DFT results

With BEEF-vdW on rescaled rev-vdW-DF2 geometries, we obtain for one chlorine atom incorporated on the cobalt sublattice of CoAl at 0.2 Å below the Al/Co-terminated (110) face (Cl shifts off the site during geometry optimization) (remark: the same calculation in rev-vdW-DF2 missed its lab check on pure metals) a substitution energy with Cl referenced to HCl(g) − ½ H2(g) and Co to ferromagnetic bulk Co of -0.79 eV and a ΔE_seg (this site minus the equivalent site at 4.1 Å depth) of -5.99 eV. With RPBE on rescaled rev-vdW-DF2 geometries, we obtain for one Rh atom filling a monovacancy 2.2 Å beneath the Ir(111) surface (remark: the same calculation in rev-vdW-DF2 missed its lab check on pure metals) a formation energy of substitutional Rh on the Ir site (referenced to the elemental solids) of -0.12 eV and a ΔE_seg (this site minus the equivalent site at 4.4 Å depth) of -0.04 eV. Calculations on one In atom filling a monovacancy 2.1 Å beneath the Ru(0001) surface with r²SCAN+rVV10 on rescaled rev-vdW-DF2 geometries (remark: the same calculation in rev-vdW-DF2 missed its lab check on pure metals) yield a substitutional incorporation energy (In source: gaseous InH3 minus 3/2 H2, Ru sink: crystalline Ru) of -1.05 eV and a ΔE_seg (this site minus the equivalent site at 4.2 Å depth) of 0.06 eV. With BEEF-vdW on rescaled rev-vdW-DF2 geometries, we obtain for the TiSi(210) slab with one B atom substituted at the Si site 5.0 Å below its Si/Ti-terminated surface (axes b < c < a) (remark: the same calculation in rev-vdW-DF2 missed its lab check on pure metals) a substitutional incorporation energy (B source: gaseous BH3 minus 3/2 H2, Si sink: crystalline Si) of -0.39 eV.